Simulation summary

At the DFT-r2SCAN level, an H atom (of a hydroxyl; nearest O at 0.974 and 2.29 Å; its O has Ga at 1.92 Å (which has 4 O), Zn at 1.96 Å (4 O), Zn at 2.39 Å (5 O)) at interstitial H (charge +1; as a hydroxyl; nearest metals Zn at 2.3 Å, Ga at 2.4 Å, Zn at 2.8 Å, Zn at 2.9 Å and Zn at 3.1 Å) in low-density amorphous InGaZnO4 (5.53 g/cm³) (remark: such values missed their lab check, which had only other elements; a learned potential made the glass) shows a quadrupole coupling C_Q of ²H of 0.273 MHz and a field-gradient asymmetry η of 0.07.

According to HSE06 on r2SCAN geometries, an H atom (neighbours Zn at 1.78 Å (which has 3 O), In at 1.88 Å (4 O); nearest O at 2.63 and 2.73 Å) at an O vacancy holding two H (charge 0; as two H on metals; the missing O was bonded to 2 In and 2 Zn; nearest metals In at 2.1 Å, Zn at 2.2 Å, Zn at 2.3 Å, In at 2.3 Å and Zn at 3.3 Å) in amorphous In-Zn oxide (In:Zn = 2:1) (remark: such values missed their lab check, which had only other elements; a learned potential made the glass) has a quadrupole coupling C_Q of ²H of 0.061 MHz and a field-gradient asymmetry η of 0.25.

According to HSE06 on r2SCAN geometries, an H atom (neighbours In at 1.73 Å (which has 3 O), Zn at 1.91 Å (4 O); nearest O at 2.31 and 2.60 Å) at interstitial H (charge -1; as H on metal; nearest metals In at 1.7 Å, Zn at 1.9 Å, Ga at 2.3 Å, Ga at 2.9 Å and In at 3.3 Å) in amorphous InGaZnO_x (In/Ga/Zn molar ratio 1/3/2) (remark: such values missed their lab check, which had only other elements; a learned potential made the glass; usually not the lowest form at this charge) has a quadrupole coupling C_Q of ²H of 0.075 MHz and a field-gradient asymmetry η of 0.20.

At the HSE06 on r2SCAN geometries level, an H atom (neighbours Zn at 1.67 Å (which has 3 O), In at 1.96 Å (5 O); nearest O at 2.43 and 2.52 Å) at interstitial H (charge -1; as H on metal; nearest metals Zn at 1.7 Å, In at 2.0 Å, Ga at 2.7 Å, In at 3.2 Å and In at 3.3 Å) in amorphous InGaZnO_x (In/Ga/Zn molar ratio 2/1/1) (remark: such values missed their lab check, which had only other elements; a learned potential made the glass; usually not the lowest form at this charge) shows a quadrupole coupling C_Q of ²H of 0.042 MHz and a field-gradient asymmetry η of 0.67.

At the LAK on r2SCAN geometries level, an H atom (of a hydroxyl; nearest O at 0.969 and 2.38 Å; its O has Zn at 1.99 Å (which has 4 O), Zn at 2.19 Å (5 O), In at 2.28 Å (6 O)) at interstitial H (charge -1; as a hydroxyl; nearest metals Zn at 2.4 Å, Zn at 2.5 Å, In at 2.7 Å, Zn at 2.8 Å and Zn at 3.3 Å) in amorphous InGaZnO_x (In/Ga/Zn molar ratio 1/1/2) (remark: such values missed their lab check, which had only other elements; a learned potential made the glass; metals trap two of the electrons, and in HSE06 such forms are almost never as stable as charge +1; includes a lasting rearrangement of the glass) shows a quadrupole coupling C_Q of ²H of 0.292 MHz and a field-gradient asymmetry η of 0.05.

At the LAK on r2SCAN geometries level, an H atom (neighbours In at 1.82 Å (which has 5 O), In at 2.03 Å (5 O), Ga at 2.15 Å (4 O); nearest O at 2.24 and 2.32 Å) at interstitial H (charge -1; as H on metal; nearest metals In at 1.8 Å, In at 2.0 Å, Ga at 2.1 Å, In at 2.6 Å and In at 3.5 Å) in amorphous InGaZnO_x (In/Ga/Zn molar ratio 4/2/3) (remark: such values missed their lab check, which had only other elements; a learned potential made the glass; usually not the lowest form at this charge) shows a quadrupole coupling C_Q of ²H of 0.044 MHz and a field-gradient asymmetry η of 0.64.

At the LAK on r2SCAN geometries level, an H atom (of a hydroxyl; nearest O at 0.988 and 1.80 Å; its O has Zn at 1.93 Å (which has 4 O), Zn at 2.06 Å (4 O)) at interstitial H (charge -1; as a hydroxyl; nearest metals Zn at 2.4 Å, Zn at 2.4 Å, Zn at 2.6 Å, Zn at 2.6 Å and Zn at 3.3 Å) in a-Ga-Zn-O (cation ratio Ga:Zn = 1:5) (remark: such values missed their lab check, which had only other elements; a learned potential made the glass; it may ionize in a larger cell; metals trap two of the electrons, and in HSE06 such forms are almost never as stable as charge +1; includes a lasting rearrangement of the glass) shows a quadrupole coupling C_Q of ²H of 0.227 MHz and a field-gradient asymmetry η of 0.03.

According to LAK on r2SCAN geometries, an H atom (neighbours In at 1.87 Å (which has 5 O), In at 2.08 Å (5 O), In at 2.36 Å (5 O); nearest O at 2.61 and 2.65 Å) at an O vacancy holding two H (charge 0; as two H on metals; the missing O was bonded to 3 In; nearest metals In at 2.0 Å, In at 2.4 Å, In at 2.5 Å, In at 2.6 Å and In at 3.1 Å) in amorphous InGaZnO_x (In/Ga/Zn molar ratio 5/1/6) (remark: such values missed their lab check, which had only other elements; a learned potential made the glass; includes a lasting rearrangement of the glass) has a quadrupole coupling C_Q of ²H of 0.055 MHz and a field-gradient asymmetry η of 0.34.

According to DFT-r2SCAN, an H atom (of a hydroxyl; nearest O at 0.972 and 1.80 Å; its O has Zn at 2.11 Å (which has 5 O), In at 2.19 Å (6 O), In at 2.40 Å (6 O)) at interstitial H (charge -1; as a hydroxyl; nearest metals Zn at 2.2 Å, Zn at 2.4 Å, In at 2.6 Å, In at 2.6 Å and In at 2.7 Å) in a-In-Zn-O (cation ratio In:Zn = 1:1) (remark: such values missed their lab check, which had only other elements; a learned potential made the glass; metals trap two of the electrons, and in HSE06 such forms are almost never as stable as charge +1; includes a lasting rearrangement of the glass) has a quadrupole coupling C_Q of ²H of 0.267 MHz and a field-gradient asymmetry η of 0.03.

According to LAK on r2SCAN geometries, an H atom (neighbours In at 2.00 Å (which has 5 O), In at 2.13 Å (5 O), In at 2.16 Å (4 O); nearest O at 2.63 and 2.76 Å) at an O vacancy holding two H (charge 0; as two H on metals; the missing O was bonded to 4 In; nearest metals In at 2.1 Å, In at 2.2 Å, In at 2.3 Å, In at 2.3 Å and In at 3.4 Å) in amorphous In-Ga-Zn oxide (In:Ga:Zn = 10:1:1) (remark: such values missed their lab check, which had only other elements; a learned potential made the glass; the sign means little, as η is near 1) has a quadrupole coupling C_Q of ²H of -0.029 MHz and a field-gradient asymmetry η of 0.99.

At the HSE06 on r2SCAN geometries level, an H atom (neighbours Ga at 1.56 Å (which has 3 O), Ga at 2.12 Å (4 O); nearest O at 2.34 and 2.35 Å) at interstitial H (charge -1; as H on metal; nearest metals Ga at 1.6 Å, Ga at 2.1 Å, Ga at 3.1 Å, In at 3.2 Å and In at 3.2 Å) in amorphous InGaZnO_x (In/Ga/Zn molar ratio 3/1/1) (remark: such values missed their lab check, which had only other elements; a learned potential made the glass; usually not the lowest form at this charge) shows a quadrupole coupling C_Q of ²H of 0.084 MHz and a field-gradient asymmetry η of 0.12.